Computed values

PET-OMAD-S (machine-learned potential) run on wurtzite mercury(II) sulfide finished: elastic constant C44 = 11.20 GPa, Poisson's ratio (Hill average) = 0.394, longitudinal speed of sound in a polycrystal = 3.156 km/s, transverse speed of sound in a polycrystal = 1.320 km/s, elastic Debye temperature = 151.4 K; vs measured: HgS (cinnabar, P3121): longitudinal speed of sound = 2.4 km/s, transverse speed of sound = 1.27 km/s; HgS (phase not stated): Debye temperature = 152 K (calorimetric, extrapolated to 0 K)
PET-MAD-S 1.6 (machine-learned potential) run on tetragonal Na2TiMoO6 (P4/mmm, tetragonal) finished: elastic constant C44 = 73.22 GPa, Poisson's ratio (Hill average) = 0.255, longitudinal speed of sound in a polycrystal = 8.681 km/s, transverse speed of sound in a polycrystal = 4.978 km/s, elastic Debye temperature = 730.1 K
MACE-MPA-0 (machine-learned potential) run on tetragonal Sr2GaSbO6 (P4/mmm, tetragonal) finished: elastic constant C44 = 82.86 GPa, Poisson's ratio (Hill average) = 0.242, longitudinal speed of sound in a polycrystal = 6.509 km/s, transverse speed of sound in a polycrystal = 3.797 km/s, elastic Debye temperature = 534.8 K
MACE-MPA-0 (machine-learned potential) run on YScIn2O6 (R3) finished: elastic constant C44 = 61.25 GPa, Poisson's ratio (Hill average) = 0.321, longitudinal speed of sound in a polycrystal = 6.396 km/s, transverse speed of sound in a polycrystal = 3.284 km/s, elastic Debye temperature = 461.5 K
PBEsol run on trigonal CdHgSe2 (P3m1, trigonal) (remark: doubtful) finished: elastic constant C44 = 11.78 GPa, Poisson's ratio (Hill average) = 0.380, longitudinal speed of sound in a polycrystal = 3.195 km/s, transverse speed of sound in a polycrystal = 1.406 km/s, elastic Debye temperature = 154.6 K
PBEsol run on FeF2 (P42/mnm) (remark: not the ground state; doubtful: differences from other cells or methods may come from unequal k-meshes, smearings or other settings) finished: elastic constant C44 = 32.27 GPa, Poisson's ratio (Hill average) = 0.357, longitudinal speed of sound in a polycrystal = 6.010 km/s, transverse speed of sound in a polycrystal = 2.837 km/s, elastic Debye temperature = 418.3 K; vs measured: Debye temperature = 298 K
SevenNet-0 (machine-learned potential) run on trigonal MgCd2ZnO4 (P3m1, trigonal) finished: elastic constant C44 = 19.63 GPa, Poisson's ratio (Hill average) = 0.387, longitudinal speed of sound in a polycrystal = 5.006 km/s, transverse speed of sound in a polycrystal = 2.148 km/s, elastic Debye temperature = 295.6 K
MACE-MPA-0 (machine-learned potential) run on tetragonal InScN2 (P4/mmm, tetragonal) finished: elastic constant C44 = 119.7 GPa
PET-MAD-S 1.6 (machine-learned potential) run on trigonal TaZr2Si3C6 (P3m1, trigonal) finished: elastic constant C44 = 30.26 GPa, Poisson's ratio (Hill average) = 0.325, longitudinal speed of sound in a polycrystal = 7.078 km/s, transverse speed of sound in a polycrystal = 3.601 km/s, elastic Debye temperature = 511.6 K
PBEsol run on cubic AuAlGa (F-43m, cubic) finished: elastic constant C44 = 39.55 GPa, Poisson's ratio (Hill average) = 0.376, longitudinal speed of sound in a polycrystal = 4.003 km/s, transverse speed of sound in a polycrystal = 1.785 km/s, elastic Debye temperature = 227.9 K
PET-OMat-S (machine-learned potential) run on tetragonal FePd3Ni3Al (P-4m2, tetragonal) finished: elastic constant C44 = 91.24 GPa
PET-OMat-S (machine-learned potential) run on trigonal Cd2AsCl (P3m1, trigonal) finished: elastic constant C44 = 4.86 GPa, Poisson's ratio (Hill average) = 0.348, longitudinal speed of sound in a polycrystal = 2.787 km/s, transverse speed of sound in a polycrystal = 1.344 km/s, elastic Debye temperature = 142.8 K